DFT results

CrAu8 (#139) was studied in HSE06, where its DOS within ~0.2 eV of E_F equals 0.238 states/eV per atom, its spin polarization around the Fermi energy equals -16.40 % and its largest single-site spin moment (m_max) equals 4.130 μ_B.
Within PBEsol, MoRh2Zn(110) surface (#123) (3.9 Å film) is found to have a DOS within ~0.2 eV of E_F of 1.180 states/eV per atom.
Within HISS, a thin (010)-oriented layer of Hf5TaC6 (about 15 Å thick ({110} on the underlying cubic axes), with Si for the outermost C) is found to have a DOS within ~0.2 eV of E_F of 0.253 states/eV per atom.
A thin (110)-oriented layer of Fe4Ge (about 9 Å thick) was studied in HSEsol, where its DOS within ~0.2 eV of E_F equals 0.385 states/eV per atom, its spin polarization around the Fermi energy equals -23.00 % and its largest single-site spin moment (m_max) equals 3.143 μ_B.
Within vdW-DF2, a (010) film of FeCo5 (about 10 Å thick, with Pt for the outermost Co) is found to have a DOS within ~0.2 eV of E_F of 1.016 states/eV per atom, a spin polarization around the Fermi energy of -54.20 % and a largest single-site spin moment (m_max) of 2.796 μ_B.
The (10-10) surface of Mg2Ir3Sb (P-3m1) (15.3 Å film) was studied in r2SCAN, where its DOS within ~0.2 eV of E_F equals 0.351 states/eV per atom.
Within r2SCAN, a thin (001)-oriented layer of Ti2Nb (about 13 Å thick) is found to have a DOS within ~0.2 eV of E_F of 1.740 states/eV per atom.
Within PBEsol, TiNi4(110) surface (#87) (7.9 Å film) is found to have a DOS within ~0.2 eV of E_F of 1.046 states/eV per atom.